Computed values

Within DFT-PBEsol, monoclinic ordered CaInI$_{1.5}$Cl$_{1.5}$ (space group Cm) is found to have a static dielectric constant ε$_{0}$ of 14.1.
Within r2SCAN+D4, Ba4SeTe3 (space group Pmmm) (-0.8% biaxial strain in the (001) plane) is found to have a static dielectric constant ε$_{0}$ of 12.1.